Simulation summary

hexagonal pentatitanium trisilicide (Ti$_5$Si$_3$) in P6$_3$/mcm, H bound to the Si vacancy, H neighboring 3 Ti, incl. Si vacancy formation, μ_H from H$_2$(g), μ_Si from pure Si by r2SCAN (remark: not checked against measurements) -> heat of solution without zero-point correction 3.06 eV, E$_{sol}$ (with ZPE) 3.12 eV
product complex of the gas-phase ligand exchange Hf(N(CH3)2)4 + Si2H6 → HfH(N(CH3)2)3 + CH3N(CH3)SiH2SiH3, singlet state by ωB97X-D3(BJ) -> Hf-N bond length (bond that breaks during the reaction) 2.34 angstrom, MBO(Hf–N) for the bond broken during the reaction 0.38, Si-H bond length (bond that breaks during the reaction) 1.86 angstrom, MBO(Si–H) for the bond broken during the reaction 0.29, r_Hf–H (bond formed during the reaction) 1.99 angstrom, Mayer bond order (MBO) of the Hf–H bond created during the reaction 0.53
V_O–2F complex near the GeO$_2$/Ge(001) interface, 0.4 Å from interface 1 on the amorphous GeO$_2$ side by HSE06 (remark: one site in one model; not checked against measurements) -> binding energy (positive if bound) relative to 2 separate atoms of interstitial F 4.5 Å into the amorphous GeO2 (Fermi level at the VBM of Ge) 3.16 eV, binding energy (positive if bound) relative to 2 separate atoms of interstitial F 4.5 Å into the amorphous GeO2 (Fermi level at mid-gap of Ge) 2.50 eV, binding energy (positive if bound) relative to 2 separate atoms of interstitial F 4.5 Å into the amorphous GeO2 (Fermi level at the CBM of Ge) 1.83 eV
GaAl3P4 in P-43m, Na on Al's site, an ordered alloy by r2SCAN -> Bader charge of the Na atom in charge state +1 0.79 e, Bader charge of the Na atom in charge state 0 0.79 e, Bader charge of the Na atom in charge state -2 0.78 e
B3 aluminum arsenide, Si$_\text{i}$ diffusion, path: the lowest for long-range travel, charge +2 by PBEsol (remark: not checked against measurements) -> lowest eigenvalue of the saddle-point elastic dipole tensor relative to the orientation-averaged ground state (positive for lattice expansion) -2.2 eV, intermediate principal value of the saddle-point elastic dipole tensor relative to the orientation-averaged ground state (positive = expansive) 6.2 eV, max. principal value of the migration dipole tensor, transition state minus orientational average of the ground state (> 0 for expansion) 6.2 eV
rearranged form of bare C54-TiSi2(001), after adsorbing 23.0 O per nm², removal of one surface atom as SiO(g), 1.57 nm² cell by rev-vdW-DF2//r2SCAN+rVV10 (remark: not checked against measurements; a rebuilt layer, which a real surface needn't reach; an upper bound) -> ΔE$_{rem}$ (minimum over sites found, any ligands supplied by the surface) 5.01 eV
additional Sc atom in carbon-doped oxide (SiCOH) with one methyl per Si atom, q = +2, average of the lowest-energy sites of the cells by r2SCAN (remark: the glass is a bond-switching model) -> atoms-in-molecules (AIM) charge on Sc 1.66 e, total magnetisation 1 μ_B
amorphous Al$_2$O$_3$ with 7.2 OH groups/nm², F atom (bonded to Ta, and to Al of the surface) of intact adsorbed TaF5, 0.90 nm⁻² coverage by HSE06 ΔSCF on r2SCAN+rVV10 geometries (remark: not checked against measurements; one small patch, and a learned potential made the glass; the surface is metastable, as it has a lower form; a bond of the surface opens) -> F 1s chemical shift referenced to gas-phase TaF$_5$, mean of 5 F bonded to Ta -2.93 eV
gas-phase reaction InCl$_2$I + HI → InClI$_2$ + HCl by ωB97M-V//ωB97X-D3(BJ) -> Δ$_r$H(298 K) -27.8 kJ/mol, ΔG$_{rxn}$ (100 °C, 1 bar) -26.1 kJ/mol, ΔG$_{rxn}$ (200 °C, 1 bar) -25.5 kJ/mol, ΔG$_{rxn}$ (300 °C, 1 bar) -24.8 kJ/mol, ΔG$_{rxn}$ (400 °C, 1 bar) -24.2 kJ/mol
α-cristobalite SiO$_2$(101) with a surface Si-CH$_3$ density of 4.9 nm⁻², etch step (*O)3Si(CH3) + HF(g) + H2O(g) → (*O)2SiF(CH3) + *OH + H2O(g) (HF breaking the Si-O back bond, with H2O as the proton's relay), 1.63 nm² slab model by RPBE//r2SCAN+rVV10 (remark: r2SCAN+rVV10 missed its lab check on barriers; a better way to the gas may need less) -> effective barrier (largest energy rise from an earlier to a later state along the pathway, including desorption) 1.53 eV
a-In–Ga–Zn–O with cation ratio In:Ga:Zn = 1:4:1, O atom (bonded to 2 In and 1 Ga; to 2 In, 1 Ga and 1 Zn without the defect; 3.99 Å from the defect) at interstitial H (charge -1; as H on metal; nearest metals Ga at 1.7 Å, Zn at 1.8 Å, Ga at 2.8 Å, Ga at 3.0 Å and Ga at 3.1 Å) by HSE06 on r2SCAN geometries (remark: such values missed their lab check; a learned potential made the glass; usually not the lowest form at this charge) -> nuclear quadrupole coupling constant C_Q of ¹⁷O 4.96 MHz
S outdiffusion at Ir(211) (stepped surface), 1.4 S atoms/nm², from the lowest-energy site at a depth of 2.15–4.3 Å to the lowest-energy site within 2.15 Å below the surface by BEEF-vdW on rescaled rev-vdW-DF2 geometries (remark: not checked against measurements; metastable, as a structure with a displaced host atom lies over 1 eV lower; the saddle leads to a state with a displaced host atom; not the effective barrier, as the route passes a lower minimum that would trap the atom) -> transition-state energy relative to the initial state, excluding zero-point energy 0.17 eV
the gas-phase ligand exchange HfH3I + AlH3 → HfH4 + AlH2I by collision-limit rate theory on ωB97M-V//ωB97X-D3(BJ) (remark: not checked against measurements; no saddle was found, and the real rate may be far lower; the pair may be trapped as a complex) -> log10 of an upper bound on the high-pressure-limit rate coefficient in cm³ molecule⁻¹ s⁻¹ at 100 °C -16.7, log10 of an upper bound on the high-pressure-limit rate coefficient in cm³ molecule⁻¹ s⁻¹ at 200 °C -15.2, log10 of an upper bound on the high-pressure-limit rate coefficient in cm³ molecule⁻¹ s⁻¹ at 300 °C -14.2, log10 of an upper bound on the high-pressure-limit rate coefficient in cm³ molecule⁻¹ s⁻¹ at 400 °C -13.5
three-reactant thermal ALD of ruthenium on the Ru(0001) facet, with a RuH$_2$(PF$_3$)$_4$ dose, then an O$_2$ dose, then a CH$_3$OH dose, doses: 10 Pa for 2 s then 100 Pa for 10 s then 100 Pa for 10 s, with 5 s purges by a mean-field microkinetic model on r2SCAN+rVV10//rev-vdW-DF2 (worse than guessing on published processes) (remark: this model missed its lab check; no growth of Ru, with solid RuO2 favoured; that may be false, as this functional puts deposition too far uphill) -> net growth per cycle (GPC) of Ru at 300 °C 0.00 atoms/nm²
alpha-quartz GeO2 in P3121, P on Ge's site next to Y on Ge's site, charge 0, atom: O with 1 P at 1.49 Å and 1 Y at 2.20 Å, 1.5 Å from the defect by r2SCAN -> ground-state partial charge on oxygen from Bader analysis -1.51 e, defect-induced change in the Bader charge on oxygen -0.25 e
h-BN-like AlN with 8.33% Y substitution on the cation sublattice, layers constrained to be planar, wz (0001) in-plane lattice, ε$_∥$ = 0%, 1 SQS, Al$_{44}$Y$_4$N$_{48}$ by r2SCAN+rVV10 (remark: not checked against measurements) -> ΔE vs. wurtzite film 408.0 meV per formula unit